Simulation summary

At the DFT-r2SCAN level, Pd4Bi (R-3m) shows a density ρ of 12.60 g/cc, an energy relative to the most stable decomposition products of 8 meV atom⁻¹, an E_coh per atom of 3.94 eV atom⁻¹ and a Fermi-level density of states of 0.39 per eV per atom.